First-principles data

Crystal; Symmetry; System; Method; Remark; Result; measured
tetragonal HgBa2CuO4; P4/mmm; neutral Ba vacancy, 32-atom supercell, elemental reference states; r2SCAN meta-GGA; -; formation energy 7.34 eV; -
sulphohalite (Na6S2O8FCl); -; neutral S vacancy, 36-atom supercell, elemental reference states; PET-OMat-S (machine-learned potential); -; formation energy 14.26 eV; -
orthorhombic W2Mo(010); Fmmm; film thickness 8.9 Å; DFT (PBEsol); -; "average nearest-neighbor distance ⟨dNN⟩ 2.662 Å; separation of the film's two opposite outermost atomic planes 6.539 Å; shortest interatomic distance 2.654 Å"; -
β-trigermanium tetranitride(0001); P6_3/m; film thickness 4.6 Å; revPBE+D3(BJ); doubtful: it includes the strain energy of another functional's geometry; surface energy γ 2.33 J m⁻²; -
corundum-type indium sesquioxide; R-3c; -; HSE06@PBE; -; calculated bandgap 2.65 eV; band gap 3.0 eV (corundum type, approximate)
tetragonal Ga3AlAs4; P-4m2; neutral Ga vacancy (site 2 of 2), (001)-oriented, in-plane biaxial strain of +1%, supercell size 32 atoms; DFT (PBEsol); -; "average outward relaxation of the first-neighbor shell around the defect -0.226 Å; maximum change in position of a host atom 0.238 Å"; -
rhombohedral sodium yttrium sulfide(11-20); R-3m; film thickness 4.0 Å; optB88-vdW; doubtful: it includes the strain energy of another functional's geometry; surface energy γ 0.84 J m⁻²; -
trigonal PdTeSe(11-20); P3m1; film thickness 9.8 Å; DFT (PBEsol); -; work function Φ 4.63 eV; -